DFT results

Q: What does r2SCAN+rVV10 give for the etch step (*O)2Si(OH)2 + HI(g) → (*O)2SiI(OH) + H2O(g) (HI replacing OH) on hydroxylated α-quartz SiO$_2$(0001) with 9.7 geminal silanols per nm² (1.44 nm² cell) (remark: not checked against measurements)?
A: The pre-reaction adsorption energy, negative for a bound state is -0.25 eV, the energy change of reaction, separated reactants to products after desorption is 0.74 eV, the ΔE$_{rxn}$ (separated reactants → adsorbed products, before desorption) is 0.18 eV and the desorption energy of the product molecule is 0.55 eV.

Q: What does HSE06-D3(BJ)//r2SCAN+rVV10 with a ωB97M-V cluster correction give for the reaction GeCl2(g) + Cl* → GeCl3* (insertion in a surface bond) at a surface Si atom on Cl-covered Si(110) (1.25 nm² cell) (remark: not checked against measurements; includes the strain of a crowded layer)?
A: The adsorption energy prior to reaction, negative for binding is -0.46 eV and the energy of the product relative to the separated reactants is 0.50 eV.